DFT results

[PBEsol on HSE06 geometries] α-gallium nitride, substitutional copper on the gallium site, charge -1, spin 1/2, about Cs symmetry, nucleus: Ga with 4 N at 1.92 to 1.97 Å, 3.14 Å from the atom with the most spin, mean of 2 alike (remark: not a gapped ground state in this method): ⁶⁹Ga quadrupole coupling constant = -8.88 MHz, net spin within the atom's Voronoi cell = 0.002 electrons
[r²SCAN on HSE06 geometries] beta-Ga2O3 (C2/m), Al on Ga's site next to interstitial O, charge +1, spin 1/2, on the Ga site with 6 O at a mean 2.00 Å, about C1 symmetry, nucleus: Ga with 6 O at 1.91 to 2.09 Å, 2.91 Å from the atom with the most spin: ⁶⁹Ga quadrupole coupling constant = -13.2 MHz, net spin within the atom's Voronoi cell = -0.003 electrons